Simulation summary

c-In₂O₃, germanium substitutional on indium, at the 8a Wyckoff position with 6 O nearest neighbours, average distance 2.18 Å by DD-RSH-CAM + a hydrogenic model with r²SCAN's band mass (remark: the host's gap may be too wide; this method missed its lab check) -> (1+/0) thermodynamic transition level above the valence band edge 3.65 eV, (1+/0) thermodynamic transition level below the conduction band edge 0.03 eV
B₂H₆ on unpassivated, bare Ir(111), coverage 0.98 per nm², reacted: split into B2H3 (on Ir) and 3 × H (on Ir), 4 B-H bonds opened by RPBE -> d_min(B_ads-Ir_surf) 2.14 angstrom
amorphous InGaZnO4 of low density (5.24 g/cm³), O atom (neighbours Zn at 1.91 Å (which has 4 O), In at 2.10 Å (5 O), Zn at 2.10 Å (4 O), In at 2.22 Å (5 O)), defect-free, quenched sample 4, 1 eV broadening, energy scale calibrated to ZnO's measured peak by r²SCAN with half a core hole (remark: such values missed their lab check; a learned potential made the glass) -> O K-edge onset energy (σ = 0.25 Mb) 531.83 eV, absorption-weighted mean photon energy ⟨E⟩ at the O K edge from 528 to 548 eV 538.78 eV, O K-edge XANES peak energy (peak 1 of 3) 533.8 eV, O K-edge NEXAFS peak energy (2nd peak out of 3) 538.2 eV, O K-edge XANES peak position (peak 3 of 3) 543.7 eV
hydroxylated monoclinic HfO₂(1̄11) with 2.3 terminal and 2.3 bridging OH/nm², reaction O-H* + (O)2Hf(C5H5)(NMe2)* → (O)3Hf(C5H5)* + HNMe2 (later ligand exchange; following O-H* + HfCp(NMe2)3 → O-Hf(C5H5)(NMe2)2* + HNMe2 and then O-H* + O-Hf(C5H5)(NMe2)2* → (O)2Hf(C5H5)(NMe2)* + HNMe2; the grafted Hf is bonded to three O of the surface), 1.31 nm² simulation cell by transition-state theory on ωB97M-V//r²SCAN+rVV10 (remark: r2SCAN+rVV10 missed its lab check on barriers; the products lie above the transition state) -> log10 k (k in s⁻¹) at 100 °C -5.9, log10 k (k in s⁻¹) at 200 °C -1.9, log10 k (k in s⁻¹) at 300 °C 0.7, log10 k (k in s⁻¹) at 400 °C 2.6
gas-phase reaction AgEt → Ag + Et by r²SCAN-D4//PBE0-D3(BJ) -> bond strength as the dissociation enthalpy at T = 298 K 152.9 kJ/mol
gaseous Pt(O2CH)2, name: bis(formato)platinum by B2GP-PLYP-D3(BJ)//ωB97X-D3(BJ) (remark: not checked against measurements) -> vertical IP 9.58 eV, adiabatic IP 9.42 eV, electron affinity at the fixed neutral geometry 0.38 eV, electron affinity (adiabatic, anion rearranged) 1.95 eV, anion vertical detachment energy (after anion rearrangement) 3.93 eV
α-cristobalite SiO2(101) with 4.9 single silanols per nm², etch step (*CH2)(*O)2SiF + HF(g) → (*O)2SiF2 + *CH3 (HF breaking the Si-C back bond; CH2 in place of one of the site's O neighbours), 1.63 nm² cell by transition-state theory on HSE06-D3(BJ)//r²SCAN+rVV10 (remark: r2SCAN+rVV10 missed its lab check on barriers) -> log10(rate/s⁻¹) per free site, from the gas at 1 Torr and 250 °C -14.2, log10(rate/s⁻¹) per free site, from the gas at 1 Torr and 600 °C -7.5, lg(k/s⁻¹) at 25 °C, reactant already adsorbed -27.3, lg(k/s⁻¹) at 250 °C, reactant already adsorbed -10.1, lg(k/s⁻¹) at 600 °C, reactant already adsorbed -1.0
adlayer of RuCp on Al-terminated RuAl(100), periodic surface cell of 1.61 square nanometres by RPBE//rev-vdW-DF2 (remark: not checked against measurements; a forced packing, past saturation; the program warned about an electronic state) -> integral formation energy per adsorbate at 5.6 nm⁻², Ru(s)/CH₄(g)/H₂(g) references 8.29 eV
MoO₂Cl₂ adsorbed on Zn-precovered Mo(110) with 14.3 Zn atoms per nm², periodic surface cell of 1.12 square nanometres by optB88-vdW//rev-vdW-DF2 (remark: the same calculation in rev-vdW-DF2 missed its lab check on clean surfaces; it may split as it lands) -> change in adsorption energy relative to the clean surface (positive = weaker binding) 3.55 eV
reaction Ru(dmbd)(CO)3* → Ru(CO)3* + dmbd* on Ru(0001) precovered with 0.6 dmbd per nm², 1.59 nm² cell, dmbd: 2,3-dimethylbutadiene by rev-vdW-DF2 (remark: this method missed its lab check on clean surfaces' barriers; a ligand is bound by another atom than usual; DFT didn't follow the whole path) -> forward activation barrier from the adsorbed reactant 1.37 eV
W native oxide, modeled as a-WO₃ with 4.1 OH/nm², reaction Hf(NMe2)4 → HfC8H24N4(H2)* (in which the surface's O-H bond parts, with what it took from the surface in brackets; Hf(NMe2)4 = tetrakis(dimethylamido)hafnium) at a full inhibitor layer of trimethoxy(propyl)silane (bound by Si(nPr)(OMe)3 + H* → SiC5H13O2* + CH4O; 2.0 per nm²), less one molecule per cell,, 1.46 nm² slab cell, gas phase at 10 Pa by transition-state theory on rev-vdW-DF2//r²SCAN+rVV10 (remark: not checked against measurements; from a constrained structure, not a true saddle; one patch of a glass that a learned potential made; with estimated vibrations) -> log10 of the rate constant from the adsorbed state in s⁻¹ at 250 °C -29.8
SiC in P63mc, 4H polytype, in shear on (10-11) along [-12-10], other stresses relaxed by r²SCAN (remark: this method missed its lab check) -> ideal shear strength τ_max (first peak of true stress vs. strain) 40.3 GPa, theoretical shear strength normalised by the shear modulus 0.195
amorphous In-Zn-O with In:Zn = 1:3, In atom (bonded to 5 O; 2.82 Å from the defect) at an O vacancy (charge +2; the missing O was bonded to 3 In and 1 Zn; nearest metals Zn at 1.7 Å, In at 2.6 Å, In at 2.7 Å, In at 2.8 Å and Zn at 3.2 Å) by r²SCAN (remark: not checked against measurements; a learned potential made the glass; includes a lasting rearrangement of the glass; without the cell's charged background, about 0.2 eV higher per unit of positive charge; with the core hole its sign may differ) -> In 1s binding energy shift in the initial-state approximation, relative to the In mean in the pristine film 0.34 eV, In 1s binding energy shift in the initial-state approximation, relative to the same atom without the defect 0.12 eV
Te-alloyed polar Pca2₁ HfO₂ with Te on 12.5% of cation sites, zero stress, single Hf₂₈Te₄O₆₄ SQS, single domain, axis 1 ∥ long axis, axis 3 ∥ P (fluorite reference) by DFT-LDA (remark: not checked against measurements) -> elastic stiffness coefficient c44 (Voigt notation) 95 GPa, elastic stiffness coefficient c55 (Voigt notation) 99 GPa, elastic stiffness coefficient c66 (Voigt notation) 126 GPa
Ni(Me-amd)2 adsorbed on Ni-terminated δ-Ni2Si(100) (axes b < a < c), Me-amd: N,N'-dimethylacetamidinate by detailed balance with unit sticking on RPBE//rev-vdW-DF2 (remark: the same calculation in rev-vdW-DF2 missed its lab check on binding energies) -> log10 of the rate constant for desorption in s⁻¹ at 200 °C 2.0, log10 of the rate constant for desorption in s⁻¹ at 300 °C 5.3, log10 of the rate constant for desorption in s⁻¹ at 400 °C 7.7
Si, carbon-bismuth pair (C_Si–Bi_Si), defect charge -1, Cs symmetry, near-C3v geometry by HSE06 at r²SCAN's lattice -> average C–Si bond length (3 bonds of the defect C, 64-site supercell, single k-point) 1.892 angstrom
isolated neutral Al–Ni atom pair, lowest-energy spin-unrestricted solution found by scalar-relativistic r²SCAN -> expectation value of the total spin-squared operator S² at r = 1.8 Å 0.76, expectation value of the total spin-squared operator S² at r = 2 Å 0.77
Ti(NH2)Cp adsorbed on N/Ti-terminated TiN(100) by RPBE//rev-vdW-DF2 (remark: the same calculation in rev-vdW-DF2 missed its lab check) -> E_form using solid Ti and CH₄, NH₃ and H₂ gases as references 5.17 eV
gas-phase dissociative ionization e⁻ + TeH(NMe2) → Te(NMe2) + H⁺ + 2 e⁻ by PBE0-D3(BJ)//ωB97X-D3(BJ) (remark: not checked against measurements) -> minimum energy thermochemically required for the reaction at 0 K 16.05 eV
Co in Fm3̄m, no. 225, sulfur on a lattice site by GGA-PBEsol (remark: the same calculation in RPBE missed its lab check) -> relaxation volume 0.4 Å^3, dE_f/dε for biaxial strain in the (111) plane, tension positive -9 meV/%, ∂E_form/∂ε for [100] uniaxial loading with free lateral relaxation, tensile strain positive -2 meV/%
gaseous MnH(CO), name: carbonylhydridomanganese by binary-encounter-Bethe (BEB) theory on Hartree-Fock orbitals with an ωB97M-V threshold (remark: not checked against measurements; Hartree-Fock's electronic state may differ from DFT's) -> Maxwellian electron-impact ionization rate coefficient at T_e = 2 eV 3.7e-16 m³/s, Maxwellian electron-impact ionization rate coefficient at T_e = 3 eV 2.1e-15 m³/s, Maxwellian electron-impact ionization rate coefficient at T_e = 5 eV 1.1e-14 m³/s, Maxwellian electron-impact ionization rate coefficient at T_e = 10 eV 4.8e-14 m³/s
amorphous In-Ga-Zn oxide (In:Ga:Zn = 4:2:3), O atom (bonded to 2 In and 1 Zn at 2.06 to 2.14 Å), defect-free, quenched sample 2 by LAK on r²SCAN geometries (remark: such values missed their lab check; a learned potential made the glass) -> ¹⁷O C_Q 4.35 MHz
cubic rocksalt (B1) GaN with 8.33% yttrium substitution on the cation sublattice, fully relaxed, single Ga₄₄Y₄N₄₈ SQS by r²SCAN+rVV10 (remark: this method missed its lab check) -> total energy relative to the wurtzite structure 745.7 meV per formula unit
AlN (wurtzite), Ca content 25% and Si content 25% of cation sites, zero stress, one Al₂₄Ca₁₂Si₁₂N₄₈ special quasirandom structure (SQS), single-domain by GGA-PBEsol (remark: not checked against measurements) -> e31 -0.50 C/m², e15 -0.20 C/m², piezoelectric stress constant e31,f of a clamped thin film -1.07 C/m²
zircon-type HfSiO₄, phosphorus interstitial defect by HSE (remark: a lower state may be missing; a charge may not be stable; a further charge may be stable; the carriers may be the host's own; this method missed its lab check) -> lowest charge state that is stable -5 e
SiH₂Cl₂ on the bare In₀.₅Ga₀.₅As(110) surface, molecularly adsorbed at 0.69 per nm² by r²SCAN+rVV10 (remark: this method missed its lab check; the alloy is an ordered stand-in; at best metastable, as a reacted form is lower in r2SCAN+rVV10) -> adsorption energy, negative when adsorption is favourable -0.57 eV
H transfer from adsorbed CH₃CH(CH₂)O to the Si/Ti-terminated C54-TiSi₂(131) surface (unit cell with a < b < c) to give CH₃CH(CH)O* and H* by optB88-vdW//rev-vdW-DF2 (remark: the same calculation in rev-vdW-DF2 missed its lab check) -> forward activation barrier from the adsorbed reactant 0.96 eV
β-Si₃N₄, vacancy-carbon pair (V_N–C_Si), charge -2, spin 1/2, on the N site with 3 Si at a mean 1.74 Å, about C1 symmetry, nucleus: N with 1 C at 1.45 Å and 2 Si at 1.72 to 1.75 Å, 1.45 Å from the atom with the most spin by r²SCAN on HSE06 geometries -> C_Q(¹⁴N) -3.45 MHz, site spin magnetisation (Voronoi-cell integration) 0.033 electrons
the aqueous cleavage of the B-N bond of B(OH)2-NHSiH3 (a cluster model of SiBN) by F⁻, 3 further explicit waters, etchant at 1 mol/L, associative path by LC-ωPBE-D3(BJ)/SMD//B3LYP-D4 (remark: this method missed its lab check) -> free energy of the pre-reaction complex with respect to the isolated reactants at 25 °C 25.7 kJ/mol, Gibbs free energy change at 25 °C from the separated reactants to transition state 1 (B-F bond-forming step) 66.6 kJ/mol, ΔG(INT1, adduct) at 25 °C relative to separated reactants 47.9 kJ/mol, Gibbs energy ΔG of the 2nd intermediate (addition complex) relative to the infinitely separated reactants at 25 °C 71.1 kJ/mol, G(TS3, H transfer) − G(isolated reactants) at 25 °C 71.7 kJ/mol, relative Gibbs energy of intermediate 3 (adduct, 25 °C, separated reactants = 0) 67.2 kJ/mol
a shorted capacitor of wurtzite GaN (0001) between C-ended TaC(111) electrodes, 8 cation planes thick, rock-salt TaC strained to fit the film, single domain by PBEsol on r²SCAN+rVV10 geometries (remark: not checked against measurements; an interface reacted) -> E_z in the film (+z along the out-of-plane polarization) 4.4 MV/cm
electron-induced cleavage of a free FeI(CO) molecule into neutral FeI, the CO⁺ fragment ion and 2 outgoing electrons by PBE0-D3(BJ)//ωB97X-D3(BJ) (remark: not checked against measurements; a ground state's spin is unsure) -> minimum energy thermochemically required for the reaction at 0 K 15.80 eV
CH₃N(CH₃)CH₂C(CH₃)O* + O* → CH₃N(CH₃)CH₂C(CH₂)O* + OH* on Cu(111) by harmonic transition-state theory on optB88-vdW//rev-vdW-DF2 (remark: the same calculation in rev-vdW-DF2 missed its lab check on barriers) -> log10 of the reverse reaction rate per site in s⁻¹ at unit coverages and 300 °C 9.4